Simulation summary

| formula | space group | case | method | remark | result |
|---|---|---|---|---|---|
| indium gallium zinc oxide | #10 | aluminum at the gallium position complexed with a zinc-on-gallium antisite, Ga and Zn ordered in rows, charge 0, spin 1/2, about Cs symmetry, nucleus: Ga with 5 O at 1.88 to 2.19 Å, 4.06 Å from the atom with the most spin, mean of 2 alike | PBEsol on HSE06 geometries | the isotropic part lacks core polarization | isotropic hyperfine parameter a(⁶⁹Ga) -5.33 MHz; anisotropic part (A∥ − a$_{iso}$)/2 of the ⁶⁹Ga hyperfine interaction 0.19 MHz |
| hydroxylated α-cristobalite SiO$_{2}$(101) with 4.9 single silanols per nm² | - | reaction O-SiMe3* + InMe3 → O-InMe2* + SiMe4 (inhibitor's displacement; following O-H* + SiMe3(NMe2) → O-SiMe3* + HNMe2; the grafted Si is bonded to one O of the surface), A = 1.63 nm² per surface cell | rev-vdW-DF2//r²SCAN+rVV10 | not checked against measurements | adsorption energy of the reactant before it reacts (negative values mean binding) -0.76 eV; E(separated products) − E(separated reactants) -0.24 eV; E$_{rxn}$ with the gaseous product still adsorbed, relative to the separated reactants -0.66 eV; desorption energy of the volatile product 0.42 eV |